* Ba3Bi2TeO9 (P-3c1): HSE06 theoretical least direct gap 3.26 eV
* monoclinic Br4 K1 Sc1 (P2/c): HSE06 theoretical least direct gap 4.50 eV, theoretical band gap with spin-orbit coupling 4.44 eV, density 3.12 g/cm³, energy above competing phases 29 meV/atom